Cu2 Fe1 S4 Si1 [#31], (120) surface plane, top layer CuS, then FeS and CuS, from the bulk band edges | DFT-r2SCAN | electron affinity: 4.2 eV
Ag1 Ba1 S1 Sc1 Se2 [#63], (001) surface plane, top layer a half-occupied layer of BaAgS, then Se, from the bulk band edges | DFT-r2SCAN | ionization potential: 4.1 eV
Hf1 O4 Zr1 [#7], defect pair of La incorporated on the Hf sublattice and Y incorporated on the Hf sublattice, ordered alloy structure | PBE0 (remark: the host may rearrange around La_Hf–Y_Hf(+1); the host may rearrange around La_Hf(+1)) | pairing energy (energy released on pairing) for (La_Hf–Y_Hf) (q = +1) from La_Hf (q = +1) + Y_Hf (q = 0): 0.84 eV
MgZn3O4 [Pmn21], (110) surface, ending in ZnO over ZnO, ZnO and MgO | DFT-r2SCAN | mean in-plane tensile surface stress: -1.0 N/m